Computed values

Cu2HgSiSTe2Se (Cm) by PBEsol → compression modulus 61 GPa